Simulation summary

Crystal	Symmetry	System	Theory	Remark	Result	experiment
SrCa2Ga	P4/mmm	(110) surface, 5.3 Å film	PBEsol	-	DOS near E_F (about ±0.2 eV) 0.921 states/eV per atom	-
AlZrSr2O6	No. 225	Sn dopant on a Zr site, 1 in 4	r²SCAN	-	DOS near E_F (about ±0.4 eV) 0.480 states/eV per atom	-
Zn2BeMgTe4	No. 6	-	HSE06	-	formation enthalpy -0.66 eV/atom	-
AlGaYLa	No. 216	Ge dopant on an Al site, 1 in 16	MACE-MPA-0 (machine-learned potential)	-	substitution energy -0.71 eV	-
(1 1 0)-oriented Ag2AuBa4 surface	No. 12	13.8 Å film	HSEsol	-	workfunction 2.37 eV	-
BiLa2O2	No. 139	Cd dopant on a Bi site, 1 in 5	PBEsol	-	substitution energy 1.18 eV	-
CuTa	No. 129	-	PET-MAD-S 1.6 (machine-learned potential)	-	elastic stiffness c11 233.0 GPa; elastic stiffness c12 107.1 GPa; elastic stiffness c13 147.8 GPa; elastic stiffness c33 203.9 GPa; elastic stiffness c44 70.78 GPa	-
Ag4SiO4	P42/n	(001) surface, 7.0 Å film	PBEsol	-	EA 5.87 eV	-
Mg3Si2	P43212	(100) surface, 5.2 Å film	HSE06	-	DOS near E_F (about ±0.2 eV) 0.151 states/eV per atom	-
V5Al2	C2/m	(100) surface, 13.7 Å film	OFR2	-	workfunction 3.92 eV	-
CdGa5Al5O16	Cm	-	PBEsol+D3(BJ)	doubtful: it includes the strain energy of another functional's geometry	formation enthalpy -2.45 eV/atom	-
SrCuSn2	Cmcm	(001) surface, 4.5 Å film	PET-OMat-S (machine-learned potential)	-	E_surf 0.63 J m-2	-
(1 0 0)-oriented IrFeCaP2 surface	No. 119	5.8 Å film	r²SCAN	doubtful: the cells may differ in a second way, such as a distortion that only some of them made, so their differences needn't come from the stated change	workfunction 4.10 eV	-
Hf5Sb4	I4/m	-	r²SCAN	-	mean atomic volume 25.2 Å³/atom	-
Co4TaYB4	No. 123	neutral vacant B site (4-fold site), 40-atom cell	mBEEF	-	DOS near E_F (about ±0.4 eV) 0.525 states/eV per atom	-
NbTa4C4	No. 87	-	PBEsol	-	DOS near E_F (about ±0.2 eV) 0.342 states/eV per atom; G_VRH 185.7 GPa; polycrystalline Young's modulus (Hill) 458.6 GPa; elastic stiffness c11 569.9 GPa; elastic stiffness c12 167.0 GPa; elastic stiffness c13 115.7 GPa	-
Co3Si	P63/mmc	Ag substituting for Si, 1 in 6	r²SCAN	-	spin polarization near the Fermi level -63.53 %; net spin magnetic moment per cell 26.36 μ_B; max. atomic spin moment m_s 1.754 μ_B	-
(11-20)-oriented Zn3Cd2S2Te3 surface	No. 160	4.2 Å film	r²SCAN	-	ionization potential 5.85 eV	-
BiSc4Te3	No. 65	-	PBEsol	-	mean atomic volume 24.9 Å³/atom	-
(1 1 0)-oriented In3PtY4 surface	No. 123	12.5 Å film	HSE06	doubtful: it includes the strain energy of another functional's geometry	E_surf 0.94 J m-2	-
(1 1 0)-oriented Cr2Mg2O7 surface	No. 12	4.9 Å film	HSE06	-	max. atomic spin moment m_s 1.106 μ_B	-
chalcopyrite silver aluminum telluride	-	Be dopant on an Ag site, 1 in 10	PBEsol	-	theoretical largest energy gap near the Fermi level 1.081 eV; theoretical occupied-unoccupied gap 0.000 eV	undoped AgAlTe2 (chalcopyrite, I-42d): band gap 2.2 eV
IrKSe2	No. 166	-	N12-SX	-	theoretical bandgap energy 2.03 eV	-
Y2Se2Te	Immm	(100) surface, 8.4 Å film	PBEsol	-	E_surf 0.82 J m-2	-